Task: estimate the PET-OMAD-S (machine-learned potential) result for Zn_In (site 1 of 2) in In3 Te4 in R-3m, No. 166 (1 out of 12) (remark: doubtful: it includes the strain energy of another functional's geometry).
Answer: ΔE_sub 0.4 eV

Task: estimate the PBEsol result for Si_Sb in Al1 In1 P1 Sb1 in Pmc2_1, No. 26 (1 out of 8) (remark: doubtful).
Answer: ΔE_sub 0.7 eV

Q: What does BEEF-vdW give for Sc_Ta in Ni1 Ta3 in Pm-3n, No. 223 (1 out of 24)?
A: The ΔE_sub is 0.1 eV.

Task: estimate the r²SCAN+D3(BJ)-ATM result for Na_Li in Al1 Li1 Pd1 Zr1 in F-43m, No. 216 (1 out of 8).
Answer: ΔE_sub 1.5 eV

Task: estimate the r²SCAN+rVV10 result for Ge_Ni in NiTa2O6 (nickel tantalate) in P4_2/mnm, No. 136 (1 out of 4).
Answer: ΔE_sub 1.5 eV

Task: estimate the SevenNet-l3i5 (machine-learned potential) result for Sc_Sr (site 1 of 2) in S5 Se1 Sr6 in C2/m, No. 12 (1 out of 24).
Answer: ΔE_sub 0.8 eV

Q: What does SevenNet-l3i5 (machine-learned potential) give for Cr substituting for Nb in rock-salt NbC in Fm-3m (1 in 16)?
A: The ΔE_sub is 2.0 eV.

Q: What does PBEsol give for F substituting for O (next to 4 Sn) in a sheet of Sn3CuO4 (1 in 16)?
A: The ΔE_sub is -1.0 eV.

Q: What does r2SCAN give for Ge_Al in L21 ZrCo2Al (1 out of 8)?
A: The ΔE_sub is 0.2 eV.

Q: What does vdW-DF-cx give for Ti_Sc in Sc2C (discandium carbide) in P-3m1, No. 164 (1 out of 18) (remark: doubtful: it includes the strain energy of another functional's geometry)?
A: The ΔE_sub is 0.0 eV.

Q: What does PBEsol+D3(BJ) give for Sn_Bi (site 2 of 2) in Bi4 Cu1 Te7 in P-3m1, No. 164 (1 out of 12) (remark: doubtful: it includes the strain energy of another functional's geometry)?
A: The ΔE_sub is -0.1 eV.

Task: estimate the r2SCAN result for S substituting for As in KZnAs in P-6m2 (1 in 12) (remark: doubtful).
Answer: ΔE_sub -0.2 eV

Q: What does r2SCAN give for Co_Cr in Cr1 Na1 Se2 in P-3m1, No. 164 (1 out of 9)?
A: The ΔE_sub is 1.8 eV.

Q: What does r²SCAN+rVV10 give for Al_Pb (next to 3 Se) in Cd1 Pb1 Se1 Te1 in P1, No. 1 (1 out of 9) (remark: doubtful)?
A: The ΔE_sub is 0.1 eV.

Q: What does r2SCAN give for Si_Al (site 4 of 4) in Al3 As1 P2 in P-4m2, No. 115 (1 out of 24)?
A: The ΔE_sub is 2.1 eV.

Q: What does LDA give for W substituting for Mo in V2Mo2Al3 in R-3m (1 in 8) (remark: doubtful: it includes the strain energy of another functional's geometry)?
A: The ΔE_sub is 0.3 eV.

Q: What does MACE-MPA-0 (machine-learned potential) give for Al_Ge (site 1 of 5) in Ge6 Se7 Sn2 Te1 in Cm, No. 8 (1 out of 12) (remark: doubtful: it includes the strain energy of another functional's geometry)?
A: The ΔE_sub is -0.3 eV.

Q: What does r²SCAN+rVV10 give for Hg_In in cubic double perovskite Cs2KInCl6 (1 out of 4)?
A: The ΔE_sub is 4.3 eV.

Task: estimate the rVV10 result for Ni_Nb in 1T-niobium disulfide in P-3m1, No. 164 (1 out of 9).
Answer: ΔE_sub 2.7 eV

Q: What does r2SCAN give for Au_Cd in alpha-cesium tetraiodocadmate in P2_1/m, No. 11 (1 out of 4)?
A: The ΔE_sub is 2.7 eV.

Task: estimate the PBEsol result for N_O in a sheet of TeO3 (tellurium trioxide) (1 out of 24).
Answer: ΔE_sub 4.6 eV

Task: estimate the HSE06 result for As_O (3-fold site) in Ba3WO6 (tribarium tungstate) in C2/m, No. 12 (1 out of 24) (remark: doubtful: it includes the strain energy of another functional's geometry).
Answer: ΔE_sub 5.1 eV

Task: estimate the HSE06 result for In_Au in Au2 Ge2 Mg1 Sr1 in C2/m, No. 12 (1 out of 8) (remark: doubtful).
Answer: ΔE_sub 0.9 eV

Task: estimate the optB86b-vdW result for Se_O (next to 1 Ir) in Ba2 Ir1 O4 in I4/mmm, No. 139 (1 out of 20) (remark: doubtful: it includes the strain energy of another functional's geometry).
Answer: ΔE_sub 3.2 eV